DFT results

PET-MAD-S 1.6 (machine-learned potential) gives the (010) NbVP2 surface [No. 44] (9.9 Å slab) a surface energy γ of 2.78 J/m^2. DFT-PBEsol predicts that the (010) surface of monoclinic HfO2 [P21/c] (10.3 Å film) has a surface energy γ of 2.73 J/m^2. DFT-PBE gives the (001) surface of γ-SnF2 [P41212] (10.2 Å film) (remark: doubtful: it includes the strain energy of another functional's geometry) a surface energy γ of 0.29 J/m^2. DFT-PBEsol predicts that the (010) YCN surface [No. 12] (5.6 Å slab) has a surface energy γ of 1.33 J/m^2. PET-OMat-S (machine-learned potential) predicts that the (110) CsCl surface [No. 221] (14.0 Å slab) has a surface energy γ of 0.14 J/m^2. DFT-PBE predicts that the (11-20) Ga2AlSb3 surface [No. 156] (6.5 Å slab) (remark: doubtful: it includes the strain energy of another functional's geometry) has a surface energy γ of 0.49 J/m^2. MACE-MPA-0 (machine-learned potential) predicts that the (110) surface of WMoN [Imma] (5.9 Å film) has a surface energy γ of 2.36 J/m^2. DFT-PBE predicts that the (11-20) SrGe2 surface [No. 164] (12.5 Å slab) has a surface energy γ of 0.57 J/m^2. DFT-PBE gives the (110) B2 CoAl surface (8.0 Å slab) (remark: doubtful: it includes the strain energy of another functional's geometry) a surface energy γ of 2.14 J/m^2. In experiments on Au (fcc, Fm-3m), the mean surface energy is 1.4 J/m². DFT-PBEsol predicts that the (111) surface of Au [Fm-3m] (16.5 Å film) has a surface energy γ of 0.99 J/m^2. optB88-vdW predicts that the (001) tetragonal WSi2 surface [No. 139] (3.9 Å slab) (remark: doubtful: it includes the strain energy of another functional's geometry) has a surface energy γ of 2.36 J/m^2. revPBE predicts that the (100) GaAlS3 surface [No. 12] (7.6 Å slab) (remark: doubtful: it includes the strain energy of another functional's geometry) has a surface energy γ of -0.13 J/m^2. DFT-PBE predicts that the (100) HfWO4 surface [No. 4] (9.8 Å slab) (remark: doubtful: it includes the strain energy of another functional's geometry) has a surface energy γ of 1.07 J/m^2. DFT-r2SCAN predicts that the (010) surface of HfTaNbC3 [Imm2] (11.2 Å film) has a surface energy γ of 1.74 J/m^2. MACE-MPA-0 (machine-learned potential) predicts that the (110) surface of CoNiSi4 [I41/amd] (5.7 Å film) has a surface energy γ of 1.41 J/m^2. PET-OMat-S (machine-learned potential) predicts that the (10-10) surface of Ni2Ge [P63/mmc] (6.9 Å film) has a surface energy γ of 1.59 J/m^2. DFT-PBEsol gives the (11-20) ordered Ga0.4Al0.6Sb surface [No. 8] (8.7 Å slab) a surface energy γ of 0.60 J/m^2. DFT (LDA) predicts that the (10-10) Al5InSb6 surface [No. 157] (6.5 Å slab) has a surface energy γ of 0.65 J/m^2. MACE-MPA-0 (machine-learned potential) predicts that the (101) rutile GeO2 surface (4.8 Å slab) has a surface energy γ of 0.84 J/m^2. MACE-MPA-0 (machine-learned potential) gives the (11-20) SrHfCO surface [No. 160] (6.9 Å slab) a surface energy γ of 1.03 J/m^2. DFT-PBE gives the (100) D022 TiAl3 surface (3.8 Å slab) (remark: doubtful: it includes the strain energy of another functional's geometry) a surface energy γ of 1.75 J/m^2. DFT-PBE gives the (110) surface of Nb4TiN5 [I4/mmm] (6.6 Å film) a surface energy γ of 1.33 J/m^2. DFT (LDA) predicts that the (100) surface of LaAlO3 [I4/mcm] (5.4 Å film) (remark: doubtful: it includes the strain energy of another functional's geometry) has a surface energy γ of 1.48 J/m^2. vdW-DF-cx predicts that the (100) rutile VO2 surface [No. 136] (6.9 Å slab) (remark: doubtful: it includes the strain energy of another functional's geometry) has a surface energy γ of 1.05 J/m^2.